When an O atom (bonded to 2 In and 1 Ga; 3.65 Å from the defect) at an O vacancy (charge 0; the missing O was bonded to 1 In and 3 Zn; nearest metals Zn at 1.8 Å, In at 1.9 Å, Zn at 2.3 Å and Zn at 2.7 Å) in low-density amorphous structure of InGaZnO4 at 5.24 grams per cubic centimetre is calculated with r2SCAN (remark: not checked against measurements; a learned potential made the glass; with the core hole its sign may differ), the initial-state O 1s binding-energy shift (relative to its element's mean in the defect-free film) is -0.63 eV and the initial-state O 1s binding-energy shift (relative to the same atom without the defect) is -0.29 eV.